Calculated properties

HSE06 run on tetragonal ScZrBi [P4/nmm] (remark: without LO-TO splitting) finished: highest-frequency Γ mode without LO–TO splitting = 241 cm⁻¹
GGA-PBEsol run on monoclinic Ti2TaMoNb2C6 [C2] (remark: doubtful: it relaxed to a cell whose proportions differ from the given one's by over 8%) finished: E_form = -0.68 eV per atom